Simulation summary

Crystal, Symmetry, System, Functional, Ga Bader charge q (ground state) [e], Change in Ga Bader charge relative to the perfect crystal [e]
zincblende gallium monoarsenide, F-43m, "Mg at the Ga position neighboring a Ga-on-As antisite defect (Mg_Ga–Ga_As), charge -1, atom: Ga with 3 Ga at 2.38 Å and 1 Mg at 2.93 Å, part of the defect", r2SCAN, -0.12, -0.79